Computed values

tetragonal BaCo2Si2 (space group I4/mmm, no. 139), point defect Ni_Si, 1 out of 10
functional: HSE06 hybrid DFT
remark: doubtful: this method may have relaxed the cell to another structure than the given one
density of states within about 0.4 eV of the Fermi level: 0.330 states/eV per atom

tetragonal CaScSb (space group P4/nmm, no. 129), point defect Xe_i^{×}, 24-site supercell, all Δμ = 0 relative to the elemental phases
functional: GAM
remark: doubtful: it includes the strain energy of another functional's geometry
formation energy: 5.90 eV

ordered GaTe0.5S0.5, 2D sheet
functional: WC
ionization potential: 5.53 eV

tetragonal V2Pt3 (space group I4/mmm, no. 139), point defect C_i^{×}, Pt-rich case, periodic cell with 25 atoms
functional: MS-B86bl
remark: doubtful: it includes the strain energy of another functional's geometry
formation energy: 1.02 eV

Ca2Ag (space group I4/mcm), neutral O interstitial, 24-atom cell, Ag-rich
functional: HSE06 hybrid DFT
remark: doubtful: it includes the strain energy of another functional's geometry
formation energy: -5.14 eV

TiGeO4, (100)-oriented slab, film thickness ~9 Å, plane indexed on the ordered lattice, Hf replacing the outermost Ti atoms
functional: HSE12s+SOC
computed band gap: 4.41 eV

rhombohedral TlInBr3 (space group R3, no. 146), point defect Pb_In (site 2 of 2), 1 out of 6
functional: TASK
remark: doubtful: the moment doesn't fit the electron count, so bands are partly filled on this k-mesh
net spin moment of the cell: 0.778 μB
largest spin moment on one atom: 0.234 μB

AlSe (space group Cm)
functional: DFT-LDA
volume: 24.4 Å³ per atom

2H-vanadium(IV) selenide, 2D sheet, 1 monolayer
functional: rev-vdW-DF2+SOC
electron affinity: 5.53 eV

Ga3P2As (space group P3m1), Sn substituting for Ga (site 2 of 6), 1 in 24
functional: r2SCAN+D3(BJ)
remark: doubtful: it includes the strain energy of another functional's geometry
substitution energy: 1.86 eV

monoclinic NbMo2Al8 (space group C2/m, no. 12), (100) surface plane, 9.1 Å thick layer
functional: DFT (PBEsol)
surface energy: 2.26 J/m²

Mn4FePtNi4 (space group P4/m), (110) surface, 18.8 Å film
functional: r2SCAN meta-GGA
work function: 3.90 eV

tetragonal HfNb2N (space group P4/nmm, no. 129), (100) surface plane, 8.1 Å thick layer
functional: HSE06 hybrid DFT
remark: doubtful: it includes the strain energy of another functional's geometry
surface energy: 2.40 J/m²

orthorhombic Al2O3 (aluminum(III) oxide) (space group Pbcn, no. 60), vanadium at the Al position, 12.5% V doping
functional: SCAN
net spin moment of the cell: 2 μB
largest spin moment on one atom: 1.841 μB

LaPt3Sb (space group I4mm), (100) surface, 8.3 Å film
functional: r2SCAN+D3(BJ)
work function: 3.90 eV

orthorhombic Ru2AlP (space group Cmcm, no. 63), (100) surface plane, 6.1 Å thick layer
functional: r2SCAN+rVV10
surface energy: 2.41 J/m²

trigonal HgO (mercury monoxide) (space group P3221, no. 154), point defect Pb_Hg, 1 out of 12
functional: HSE06 hybrid DFT
remark: doubtful: it includes the strain energy of another functional's geometry
substitution energy: -1.09 eV

rhombohedral Mn3Fe4 (space group R3, no. 146), point defect Al_Fe (site 2 of 2), 1 out of 20
functional: r2SCAN+rVV10
remark: doubtful: the run may have ended in a false, metastable or unconverged electronic or spin state
density of states within about 0.4 eV of the Fermi level: 0.759 states/eV per atom
spin polarisation near the Fermi level: -56.58 %
net spin moment of the cell: 104 μB
largest spin moment on one atom: 3.602 μB

monoclinic Rb2Cd2SSe2 (space group C2/m, no. 12)
functional: DFT (PBEsol)
shear modulus (Hill average): 9.76 GPa
Young's modulus (Hill average): 25.60 GPa
Poisson's ratio (Hill average): 0.311
longitudinal speed of sound in a polycrystal: 2.800 km/s
transverse speed of sound in a polycrystal: 1.466 km/s

cubic NbFe2In (space group Fm-3m, no. 225), (110) surface plane, 6.4 Å thick layer
functional: DFT (PBEsol)
surface energy: 2.23 J/m²

Cd4Se3Te (space group R3m), Br substituting for Se (site 3 of 3), 1 in 12
functional: HSE06 hybrid DFT
remark: doubtful: it includes the strain energy of another functional's geometry
substitution energy: 0.79 eV

tetragonal PdAsO4 (space group I41md, no. 109), (110) surface plane, 9.2 Å thick layer
functional: DFT-LDA
remark: doubtful: it includes the strain energy of another functional's geometry
surface energy: 0.87 J/m²

Ni2AgCuIn8 (space group P422)
functional: r2SCAN meta-GGA
lattice constant a: 6.629 Å
lattice constant c: 5.359 Å

In4Al2P3SbAs2 (space group R3)
functional: TPSS
remark: doubtful: it includes the strain energy of another functional's geometry
formation energy: -0.23 eV per atom

tetragonal ordered W0.75Mo0.25 (space group P4/mmm, no. 123)
functional: HSEsol
density of states within about 0.4 eV of the Fermi level: 0.350 states/eV per atom

rhombohedral Mg3Ga (space group R-3m, no. 166), (0001) surface plane, 9.9 Å thick layer
functional: r2SCAN meta-GGA
computed band gap: 0.00 eV

orthorhombic PbHgZn2Te4 (space group Pmm2, no. 25), point defect V_Zn^{×}, 32 atoms per supercell
functional: HISS
computed widest gap near the Fermi level: 1.259 eV

cubic Cr6AlP (space group Pm-3, no. 200), point defect V_P^{×}, 32 atoms per supercell
functional: r2SCAN meta-GGA
mean outward shift of the defect site's first shell of neighbours: -0.038 Å
largest shift of a host atom: 0.038 Å

LiRuO3 (space group R-3c), (11-20) surface, 10.1 Å film
functional: r2SCAN meta-GGA
mean distance to the nearest neighbour: 1.841 Å
distance between the film's outermost nuclei: 10.02 Å
shortest distance between two atoms: 1.707 Å

monoclinic Sr3Pd7Ag2 (space group C2/m, no. 12)
functional: r2SCAN+rVV10
density of states within about 0.4 eV of the Fermi level: 0.374 states/eV per atom

monoclinic NbTi3Si3Ge (space group Pm, no. 6), point defect V_Si^{×} (site 2 of 3), 32 atoms per supercell
functional: DFT (PBEsol)
density of states within about 0.4 eV of the Fermi level: 0.667 states/eV per atom

Sb2SeS2, 2D sheet
functional: r2SCAN+D4
mean electron effective mass: 0.20 electron masses